{"compound": "ordered Ta₀.₅Nb₀.₅C", "space_group": "P6̄m2", "system": "at p = 5 GPa", "method": "DFT (r2SCAN)", "density of states within about 0.2 eV of the Fermi level [states/eV per atom]": 0.416, "mean Fermi velocity [10⁵ m/s]": 6.343}
{"compound": "ordered Si₀.₅Ge₀.₅", "space_group": "P3m1", "method": "DFT-PBEsol", "elastic Debye temperature [K]": 451.5}